GGA-PBEsol gives AuAg9InBi (Amm2) (remark: doubtful: the cell and its end members may not have kept one structure) a mixing enthalpy with respect to Cmmm AuAg9In2 and Cmmm AuAg9Bi2 of 3.344 meV per atom.